Calculated properties

hybrid DFT (HSE06) gives SnTi3Sc2Na2O12 (R3, #146) (remark: doubtful: it includes the strain energy of another functional's geometry) an enthalpy of mixing ΔH_mix from the R3 end members NaScTi2O6 and NaScSn2O6 of 18.81 meV atom⁻¹.